We ran PET-OMat-S (machine-learned potential) on InGaS3 (Cm) and found that its ΔH_f is -0.60 eV/atom.

We ran vdW-DF-cx on Sr2Pd3AuGe4 (C222) (remark: doubtful: it includes the strain energy of another functional's geometry) and found that its ΔH_f is -0.69 eV/atom.

When ordered Ga0.6Al0.4P0.2As0.8 (Cm) is calculated with PBEsol+D3(BJ) (remark: doubtful: it includes the strain energy of another functional's geometry), the ΔH_f is -0.30 eV/atom.

We ran rSCAN on Sc2GeSiO7 (Cm) (remark: doubtful: it includes the strain energy of another functional's geometry) and found that its ΔH_f is -3.15 eV/atom.

We ran PBE+D3(BJ) on a two-dimensional crystal of Hf2ZrSe3Te3 (Cm) (1L) and found that its ΔH_f is -0.96 eV/atom.

When TaTiMo10 (I4/mmm) is calculated with MACE-MPA-0 (machine-learned potential), the ΔH_f is -0.09 eV/atom.

When ZrNbN2 (P-6m2) is calculated with optB88-vdW (remark: doubtful: it includes the strain energy of another functional's geometry), the ΔH_f is -1.67 eV/atom.

We ran SevenNet-l3i5+D3(BJ) (machine-learned potential) on HfZrS4 (P2/m) and found that its ΔH_f is -1.66 eV/atom.